Simulation summary

elementary step Rh(CH3C(O)CC(CH3)O)* ⟶ Rh* + CH3C(O)CC(CH3)O* on Al/Rh-terminated RhAl(110) | r2SCAN+rVV10//rev-vdW-DF2 (remark: this method puts whole depositions too far uphill) | reaction energy (each species adsorbed separately): 0.07 eV
the reaction MoBr3* → MoBr2* + Br* on Mo/N-terminated β-Mo2N(001) | harmonic transition-state theory on rev-vdW-DF2 (remark: this method missed its lab check on barriers; no saddle, as the path falls straight to the products; a reactant or product has no intact minimum) | log10 of the backward rate constant in s⁻¹ (300 °C, per site at unit coverages): 6.5
low-density a-InGaZnO4 (ρ = 5.53 g/cm³), Ga atom (neighbours O at 1.83, 1.91 and 1.95 Å; H at 1.54 Å; nearest metal Ga at 2.68 Å; 1.54 Å from the defect) at interstitial H (charge -1; as H on metal; nearest metals Ga at 1.5 Å, Ga at 2.5 Å, Ga at 2.6 Å, Zn at 3.2 Å and Ga at 3.4 Å) | DFT-r2SCAN (remark: such values missed their lab check; a learned potential made the glass; usually not the lowest form at this charge; includes a lasting rearrangement of the glass) | quadrupole coupling C_Q of ⁷¹Ga: 34.0 MHz | field-gradient asymmetry η: 0.68
anatase cell of 8 TiO2 units with 1 of its titanium atoms replaced by zirconium, unstressed P-42m structure, a ≤ b in the ideal anatase setting | PBEsol on r2SCAN+rVV10 geometries (remark: not checked against measurements) | mean Born effective charge of Ti along a: 6.49 e | mean Born effective charge of Ti along b: 6.49 e | mean Born effective charge of Ti along c: 5.56 e | mean Born effective charge of Zr along a: 5.91 e | mean Born effective charge of Zr along b: 5.91 e | mean Born effective charge of Zr along c: 5.82 e
elementary step cyclo[C(CCH)CCHCHCH]* → cyclo[C(CC)CCHCHCH]* + H* on the Al/Ni-terminated NiAl(110) surface | optB88-vdW//rev-vdW-DF2 (remark: the same calculation in rev-vdW-DF2 missed its lab check) | activation barrier from the adsorbed reactant: 1.03 eV
reaction SiHN(C(CH3)(NCH3))(CH3)* → SiN(C(CH3)(NCH3))(CH3)* + H* on Sc/Si-terminated ScSi(010) (axes c < a < b) | optB88-vdW//rev-vdW-DF2 (remark: not checked against measurements; the program warned about an electronic state) | reaction energy (each species adsorbed separately): -0.21 eV
*NH3 → *NH2 + *H on CH2CHCH2*-precovered Mo(110), 1.8 CH2CHCH2* nm⁻², 1.12 nm² surface supercell | rev-vdW-DF2 | N-H distance in the transition state (breaking bond): 1.32 Å | magnitude of the transition state's imaginary frequency (rigid slab): 1270 cm-1 | net Bader charge on the adsorbate in the transition state: -0.34 e | zero-point correction to the forward barrier: -0.19 eV
isolated Sb atom on substrate-free 1H-WS2 single layer with two side-by-side through-thickness S divacancies | HSE06+rVV10 on r2SCAN+rVV10 geometries (remark: not checked against measurements) | barrier to pass through the sheet from where it lands: 3.41 eV
Si-doped wurtzite Al0.75Sc0.25N with Si on 6.25% of cation sites and charge-compensating vacancies on 2.08% of cation sites, (0001)-oriented film at +3% biaxial strain, single Al32Sc12Si3N48 special quasirandom structure | DFT-PBEsol (remark: not checked against measurements) | static permittivity perpendicular to c (at fixed strain): 10.34 | static permittivity along c (at fixed strain): 17.14
the gas-phase reaction AlH2(NEtMe) → AlH2 + NEtMe | CCSD(T)//PBE0-D3(BJ) (remark: not checked against measurements) | bond dissociation enthalpy at 298 K: 400.8 kJ/mol
gas-phase electron-impact dissociative ionization e + Ta(O)H2 → TaH2⁺ + O + 2e | r2SCAN-D4//ωB97X-D3(BJ) (remark: not checked against measurements) | thermochemical threshold energy at 0 K: 16.08 eV
amorphous indium gallium zinc oxide with an atomic ratio of In:Ga:Zn = 2:2:1, O atom (of a hydroxyl; neighbours In at 2.22 Å (which has 5 O), In at 2.28 Å (6 O), In at 2.42 Å (5 O); H at 0.973 Å; 0.97 Å from the defect) at interstitial H (charge +1; as a hydroxyl; nearest metals In at 2.6 Å, In at 2.8 Å, In at 2.9 Å, In at 3.0 Å and Ga at 3.1 Å) | DFT-r2SCAN (remark: not checked against measurements; a learned potential made the glass; without the cell's charged background, about 0.2 eV higher per unit of positive charge; with the core hole its sign may differ) | initial-state O 1s binding-energy shift (relative to its element's mean in the defect-free film): 0.97 eV | initial-state O 1s binding-energy shift (relative to the same atom without the defect): 1.30 eV
CdI2-type HfS2, In(Hf) center | DFT-HSE06 (remark: a further charge may be stable; not checked against measurements) | highest stable charge: 0.00 e | lowest stable charge: -1 e
gas-phase abstraction Ru(EtCp)(dmpd) + CH3 → Ru(cyclo[C(CH2CH2)CHCHCHCH])(dmpd) + CH4, dmpd: 2,4-dimethylpentadienyl | transition-state theory with Eckart tunneling on PBE0-D3(BJ)//ωB97X-D3(BJ) (remark: not checked against measurements) | log10 of the rate constant in cm³ molecule⁻¹ s⁻¹ (100 °C, high-pressure limit): -19.1 | log10 of the rate constant in cm³ molecule⁻¹ s⁻¹ (200 °C, high-pressure limit): -18.0 | log10 of the rate constant in cm³ molecule⁻¹ s⁻¹ (300 °C, high-pressure limit): -17.1 | log10 of the rate constant in cm³ molecule⁻¹ s⁻¹ (400 °C, high-pressure limit): -16.6
AlMeCl2 adsorbed on hydroxylated anatase TiO2(001), with 4.7 terminal OH per nm², intact molecule, surface coverage 0.78 nm^-2 | rev-vdW-DF2//r2SCAN+rVV10 (remark: not checked against measurements; the real surface's reconstruction is left out; counts from the monomer, though the vapour can be largely dimers) | adsorption energy (negative if bound): -1.69 eV
O⁻ formation from gas-phase WO(OH)2⁻ by neutral loss of W(OH)2 | ωB97M-V//ωB97X-D3(BJ) (remark: not checked against measurements; a ground state's spin is unsure) | dissociation energy at 0 K: 6.72 eV
a-Al2O3 with a surface OH coverage of 7.2 per nm², reaction [C4H10O3P]* + Mo(PhEt)2 → [C4H10O3P]Mo(PhEt)* + PhEt (Mo(PhEt)2 = bis(ethylbenzene)molybdenum) at a full inhibitor layer of butylphosphonic acid (bound by BuPO3H2 + OH* → PC4H10O3* + H2O; 5.4 per nm²), at a gas pressure of 10 Pa, in a 1.11 nm² simulation cell | transition-state theory on rev-vdW-DF2//r2SCAN+rVV10 (remark: not checked against measurements; crowded by its periodic images; from a constrained structure, not a true saddle; one patch of a glass that a learned potential made; the constraint may raise the top; the reference layer relaxed to a lower form; the slab has a lower form; with estimated vibrations) | Arrhenius activation energy of the reaction from the adsorbed state (250 °C): 4.07 eV | log10 of the rate constant of the reaction from the adsorbed state in s⁻¹ (250 °C): -27.0
polar orthorhombic ZrO2 (space group Pca2_1) with 6.25% of the cations replaced by In and 6.25% by Nb, zero pressure, single Zr28In2Nb2O64 SQS realization, lowest switching path found with all atoms free to move independently, 32 f.u. | HSE06 on r2SCAN+rVV10 geometries (remark: not checked against measurements; its saddle is one of uniform reversal) | switching barrier: 33.2 meV per formula unit
α-cristobalite SiO2(101) with 4.9 single Si-OH groups per nm², reaction O-H* + HfCp(NMe2)3 → O-Hf(NMe2)3* + CpH (first ligand exchange), surface cell area 1.63 nm² | transition-state theory on rev-vdW-DF2//r2SCAN+rVV10 (remark: r2SCAN+rVV10 missed its lab check on barriers; a higher saddle may lie on the way) | log10 of the rate constant of crossing the barrier in s⁻¹ (from the adsorbed state, 100 °C): 4.0 | log10 of the rate constant of crossing the barrier in s⁻¹ (from the adsorbed state, 200 °C): 5.9 | log10 of the rate constant of crossing the barrier in s⁻¹ (from the adsorbed state, 300 °C): 7.1 | log10 of the rate constant of crossing the barrier in s⁻¹ (from the adsorbed state, 400 °C): 8.0
reaction of adsorbed Al(C2H5)3Cl with adsorbed TiCl3 to give adsorbed Al(C2H5)2Cl and adsorbed Ti(C2H5)Cl3 on Al-terminated γ-TiAl(110) | optB88-vdW//rev-vdW-DF2 (remark: this method puts whole depositions too far uphill) | reaction energy (each species adsorbed separately): -0.71 eV
non-crystalline In-Zn oxide of metal composition In:Zn = 1:3, O atom (bonded to 4 Zn; 2.72 Å from the defect) at interstitial H (charge -1; as H on metal; nearest metals Zn at 1.7 Å, Zn at 1.7 Å, Zn at 2.6 Å, Zn at 2.6 Å and Zn at 2.7 Å) | HSE06 on r2SCAN geometries (remark: such values missed their lab check; a learned potential made the glass; usually not the lowest form at this charge; the sign means little, as η is near 1) | quadrupole coupling C_Q of ¹⁷O: -2.35 MHz
wet-etch step in which F⁻(aq) cleaves the B-O bond of BF2-OSi(OH)3 (model cluster for borosilicate glass), 3 added explicit waters, c(etchant) = 1 mol/L, along the associative path | PBE0-D3(BJ)/SMD//B3LYP-D4 (remark: this method missed its lab check; a lower path may exist) | Gibbs energy barrier at 25 °C (largest rise from the reactants or any minimum reached first, even off the path): 137.5 kJ/mol | log10 of the Eyring rate per bond in s⁻¹ (25 °C, 1 mol/L of etchant): -11.3
gaseous Rh(NMe2)2, name: bis(dimethylamido)rhodium | ωB97M-V//ωB97X-D3(BJ) (remark: a ground state's spin is unsure; spin-contaminated) | Rh 4d share of the extra electron's orbital in the relaxed anion: 52 % | Rh 5s share of the extra electron's orbital in the relaxed anion: 36 % | N 2p share of the extra electron's orbital in the relaxed anion: 9 % | root-mean-square radius of the extra electron's orbital in the relaxed anion: 1.7 Å
gas-phase reaction HfCl4 + Si(NH2)3 → HfCl3 + SiCl(NH2)3, second reactant: a molecular model of a K centre, which is a threefold Si with an unpaired electron; surface modeled: silicon nitride | ωB97M-V//ωB97X-D3(BJ) (remark: not checked against measurements; the pair has a much lower bound form, so the molecule may stay on the site instead; strong spin-orbit coupling is left out) | reaction enthalpy at 298 K: -11.8 kJ/mol | Gibbs energy of reaction at 100 °C and 1 bar: -12.3 kJ/mol | Gibbs energy of reaction at 200 °C and 1 bar: -12.5 kJ/mol | Gibbs energy of reaction at 300 °C and 1 bar: -12.7 kJ/mol | Gibbs energy of reaction at 400 °C and 1 bar: -12.8 kJ/mol
electron-impact ion-pair formation from gas-phase CH2FCl giving CHFCl⁺ and H⁻ | B2GP-PLYP-D3(BJ)//ωB97X-D3(BJ) (remark: not checked against measurements) | thermochemical threshold energy at 0 K: 12.01 eV
isolated zirconium atom on a free-standing hexagonal BN monolayer with a divacancy | RPBE on r2SCAN+rVV10 geometries (remark: the same calculation in r2SCAN+rVV10 missed its lab check) | binding energy (at its deepest site, against the free atom, positive if bound): 8.50 eV | energy relative to an adatom on the pristine sheet (at its deepest site): -8.04 eV
polar orthorhombic (Pca21) Hf0.5Zr0.5O2 with La on 6.25% of the cation sites and compensating vacancies on 1.56% of the O sites, 0% biaxially strained (111) film, disorder represented by a single Hf15Zr15La2O63 SQS, concerted polarization flip along the tetragonal pathway | r2SCAN+rVV10 (remark: the tetragonal structure is distorted) | mean travel of the anions relative to the cations: 0.525 Å | effective charge of an anion over its travel: -1.96 e
Si(SiH3)3-F + OH⁻ (Si-F cleavage in water, cluster model of halogen-etched Si), 2 added explicit waters, c(etchant) = 1 mol/L, along the associative path | DLPNO-CCSD(T)/CBS//B3LYP-D4 plus ωB97M-V/SMD solvation (remark: this method missed its lab check) | Gibbs energy of the reactant complex relative to the separated reactants (25 °C): 34.3 kJ/mol | Gibbs energy of the intermediate relative to the separated reactants (adduct, 25 °C): -21.5 kJ/mol | Gibbs energy of the second transition state relative to the separated reactants (Si-F breaks, 25 °C): -7.7 kJ/mol | Gibbs energy of the product complex relative to the separated reactants (25 °C): -45.9 kJ/mol
Cu2O(100) with a bridging OH density of 5.6 nm⁻², as a model of the native oxide on Cu, reaction O-H* + Ru(tmm)(CO)3 → O-Ru(CO)3(tmm·H)* (Ru(tmm)(CO)3 = tricarbonyl(trimethylenemethane)ruthenium) at a full inhibitor layer of acetylacetone (enol) (bound by Hacac + OH* → C5H7O2* + H2O; 2.8 per nm²), less one molecule per cell,, at a gas pressure of 10 Pa, in a 1.43 nm² simulation cell | transition-state theory on r2SCAN+rVV10 (remark: not checked against measurements; the product can fall back, so it assumes a further step that takes 1 s; with estimated vibrations) | log10 of the net rate per site in s⁻¹, ignoring competing reactions (150 °C): -11.5 | log10 of the net rate per site in s⁻¹, ignoring competing reactions (250 °C): -12.0 | log10 of the net rate per site in s⁻¹, ignoring competing reactions (350 °C): -12.3
amorphous Si3N4, surface groups: 4.3 NH2/nm² + 4.3 NH/nm², reaction NH2* + pyrrole → NC4H4* + NH3, 1.16 nm² surface unit cell | r2SCAN+rVV10 (remark: this method missed its lab check on barriers; its edge-sharing tetrahedra may be unusually reactive; one patch of a glass that a learned potential made; the slab has a lower form) | activation barrier (from the adsorbed state): 1.63 eV | transition-state energy (relative to the separated reactants): 0.83 eV
perovskite SrTiO3 supercell of 4 formula units with 1 Ti replaced by Ga and another 1 by Ta, lowest-energy configuration found, zero stress, space group P4, pseudocubic axes with a ≤ b ≤ c | DFT-PBEsol (remark: the same calculation in r2SCAN+rVV10 missed its lab check; functionals disagree on whether it's polar; the cell is polar, so this may be a frozen ferroelectric's response; omits the quantum motion that keeps real SrTiO3 non-polar) | soft-mode frequency along a: 94 cm-1 | soft-mode frequency along b: 94 cm-1 | soft-mode frequency along c: 111 cm-1 | soft-mode share of the ionic permittivity along a: 0.13 | soft-mode share of the ionic permittivity along b: 0.13 | soft-mode share of the ionic permittivity along c: 0.15
argon–titanium neutral-atom pair in isolation, lowest-lying state found, central collision (b = 0), energy in the centre-of-mass frame | scalar-relativistic LDA (remark: not checked against measurements) | distance of closest approach (at 1 eV): 2.018 Å | distance of closest approach (at 3 eV): 1.796 Å | distance of closest approach (at 10 eV): 1.527 Å | distance of closest approach (at 30 eV): 1.253 Å | distance of closest approach (at 100 eV): 0.941 Å | distance of closest approach (at 300 eV): 0.712 Å